First-principles data

Q: What does r2SCAN meta-GGA give for wz-Zn0.67Mg0.33O with a cation-site Be concentration of 16.7% (fully relaxed Zn24Mg16Be8O48 supercell, one special quasi-random structure) (remark: not checked against measurements)?
A: The lattice constant a is 3.157 Å and the lattice constant c is 5.021 Å.